Y2Pt3 (C2/m) by r2SCAN meta-GGA => stiffness matrix element C44 67.0 GPa, stiffness matrix element C55 27.7 GPa, stiffness matrix element C66 47.6 GPa, stiffness matrix element C15 2.8 GPa, stiffness matrix element C25 1.5 GPa, stiffness matrix element C35 -6.1 GPa
K(NH3)2NH2 (C2221) by r2SCAN+rVV10 => stiffness matrix element C11 22.0 GPa, stiffness matrix element C12 12.1 GPa, stiffness matrix element C13 11.4 GPa, stiffness matrix element C22 35.7 GPa, stiffness matrix element C23 10.0 GPa, stiffness matrix element C33 33.6 GPa
RhSbAs (P21/c) by r2SCAN meta-GGA => stiffness matrix element C11 243 GPa, stiffness matrix element C12 69.6 GPa, stiffness matrix element C13 72.8 GPa, stiffness matrix element C22 292 GPa, stiffness matrix element C23 62.0 GPa, stiffness matrix element C33 242 GPa
FeTeBr7 (P1) by r2SCAN+U+rVV10 => stiffness matrix element C11 21.3 GPa, stiffness matrix element C12 8.5 GPa, stiffness matrix element C13 7.3 GPa, stiffness matrix element C22 20.9 GPa, stiffness matrix element C23 7.1 GPa, stiffness matrix element C33 21.1 GPa